Simulation summary

Within PET-MAD-S 1.6 (machine-learned potential), CsCdYF6 (space group P312, no. 149) is found to have an elastic constant C44 of 11.33 GPa, a Poisson's ratio (Voigt–Reuss–Hill average) of 0.349, a longitudinal sound velocity vl (polycrystalline) of 3.228 km s⁻¹, a transverse wave speed cT in a polycrystalline solid of 1.556 km s⁻¹ and a Debye temperature (elastic) of 186.7 K. Within SevenNet-l3i5 (machine-learned potential), Sr2Co2GaGe (space group P4mm, no. 99) is found to have an elastic constant C44 of 16.00 GPa, a Poisson's ratio (Voigt–Reuss–Hill average) of 0.312, a longitudinal sound velocity vl (polycrystalline) of 3.782 km s⁻¹, a transverse wave speed cT in a polycrystalline solid of 1.975 km s⁻¹ and a Debye temperature (elastic) of 229.4 K. Within PET-OMAD-S (machine-learned potential), Zr3Ti3Al2Si (space group P-62m, no. 189) is found to have an elastic constant C44 of 71.91 GPa, a Poisson's ratio (Voigt–Reuss–Hill average) of 0.315, a longitudinal sound velocity vl (polycrystalline) of 5.654 km s⁻¹, a transverse wave speed cT in a polycrystalline solid of 2.938 km s⁻¹ and a Debye temperature (elastic) of 371.9 K. SrNbNO2 (space group P4mm) was studied in PET-OMAD-S (machine-learned potential), where its elastic constant C44 equals 71.51 GPa, its Poisson's ratio (Voigt–Reuss–Hill average) equals 0.262, its longitudinal sound velocity vl (polycrystalline) equals 5.752 km s⁻¹, its transverse wave speed cT in a polycrystalline solid equals 3.265 km s⁻¹ and its Debye temperature (elastic) equals 453.1 K. Pt2CuSi (space group P4/mmm, no. 123) was studied in MACE-MPA-0 (machine-learned potential), where its elastic constant C44 equals 22.77 GPa, its Poisson's ratio (Voigt–Reuss–Hill average) equals 0.429, its longitudinal sound velocity vl (polycrystalline) equals 3.803 km s⁻¹, its transverse wave speed cT in a polycrystalline solid equals 1.341 km s⁻¹ and its Debye temperature (elastic) equals 188.7 K. Sc2YAl2N5 (space group R3m, no. 160) was studied in DFT (PBEsol), where its elastic constant C44 equals 141.6 GPa, its Poisson's ratio (Voigt–Reuss–Hill average) equals 0.229, its longitudinal sound velocity vl (polycrystalline) equals 9.185 km s⁻¹, its transverse wave speed cT in a polycrystalline solid equals 5.444 km s⁻¹ and its Debye temperature (elastic) equals 816.2 K. TaV3Ga2C2 (space group P3m1, no. 156) was studied in MACE-MPA-0 (machine-learned potential), where its elastic constant C44 equals 120.6 GPa, its Poisson's ratio (Voigt–Reuss–Hill average) equals 0.268, its longitudinal sound velocity vl (polycrystalline) equals 6.295 km s⁻¹, its transverse wave speed cT in a polycrystalline solid equals 3.546 km s⁻¹ and its Debye temperature (elastic) equals 504.7 K. YFeB2O6 (space group R-3, no. 148) was studied in PET-OMat-S (machine-learned potential) (remark: not the ground state), where its elastic constant C44 equals 61.33 GPa, its Poisson's ratio (Voigt–Reuss–Hill average) equals 0.306, its longitudinal sound velocity vl (polycrystalline) equals 7.606 km s⁻¹, its transverse wave speed cT in a polycrystalline solid equals 4.022 km s⁻¹ and its Debye temperature (elastic) equals 609.0 K. AgZrSe2 (space group P-3m1, no. 164) was studied in PET-MAD-S 1.6 (machine-learned potential), where its elastic constant C44 equals 20.43 GPa, its Poisson's ratio (Voigt–Reuss–Hill average) equals 0.368, its longitudinal sound velocity vl (polycrystalline) equals 3.889 km s⁻¹, its transverse wave speed cT in a polycrystalline solid equals 1.777 km s⁻¹ and its Debye temperature (elastic) equals 214.2 K. Within PET-OMat-S (machine-learned potential), TlGeI3 (space group R-3, no. 148) is found to have an elastic constant C44 of 5.31 GPa, a Poisson's ratio (Voigt–Reuss–Hill average) of 0.271, a longitudinal sound velocity vl (polycrystalline) of 1.408 km s⁻¹, a transverse wave speed cT in a polycrystalline solid of 0.789 km s⁻¹ and a Debye temperature (elastic) of 73.84 K. BaPdAlGa (space group R3m, no. 160) was studied in PET-MAD-S 1.6 (machine-learned potential), where its elastic constant C44 equals 17.11 GPa, its Poisson's ratio (Voigt–Reuss–Hill average) equals 0.314, its longitudinal sound velocity vl (polycrystalline) equals 4.066 km s⁻¹, its transverse wave speed cT in a polycrystalline solid equals 2.116 km s⁻¹ and its Debye temperature (elastic) equals 240.5 K. Within PET-OMAD-S (machine-learned potential), Mg3Cd4S5Se2 (space group R3m, no. 160) is found to have an elastic constant C44 of 12.77 GPa, a Poisson's ratio (Voigt–Reuss–Hill average) of 0.377, a longitudinal sound velocity vl (polycrystalline) of 4.304 km s⁻¹, a transverse wave speed cT in a polycrystalline solid of 1.915 km s⁻¹ and a Debye temperature (elastic) of 220.7 K. Hf2CrPd (space group Fm-3m, no. 225) was studied in DFT (PBEsol), where its elastic constant C44 equals 54.85 GPa, its Poisson's ratio (Voigt–Reuss–Hill average) equals 0.341, its longitudinal sound velocity vl (polycrystalline) equals 4.388 km s⁻¹, its transverse wave speed cT in a polycrystalline solid equals 2.158 km s⁻¹ and its Debye temperature (elastic) equals 282.7 K. Within PET-OMat-S+D3(BJ) (machine-learned potential), zinc silicate (Zn2SiO4) (space group I-42m, no. 121) is found to have an elastic constant C44 of 50.41 GPa, a Poisson's ratio (Voigt–Reuss–Hill average) of 0.353, a longitudinal sound velocity vl (polycrystalline) of 5.889 km s⁻¹, a transverse wave speed cT in a polycrystalline solid of 2.808 km s⁻¹ and a Debye temperature (elastic) of 404.9 K. In the lab, Zn2SiO4 (willemite, R-3) shows a Debye temperature of 815 K (298 K, calorimetric, effective value from heat capacity at room temperature). KCuC2 (space group P4/mmm, no. 123) was studied in MACE-MPA-0 (machine-learned potential), where its elastic constant C44 equals 3.05 GPa and its Poisson's ratio (Voigt–Reuss–Hill average) equals 0.306. Within DFT (PBEsol), Rb2GeCl5Br (space group I4mm, no. 107) is found to have an elastic constant C44 of 9.15 GPa, a Poisson's ratio (Voigt–Reuss–Hill average) of 0.267, a longitudinal sound velocity vl (polycrystalline) of 2.612 km s⁻¹, a transverse wave speed cT in a polycrystalline solid of 1.474 km s⁻¹ and a Debye temperature (elastic) of 161.0 K.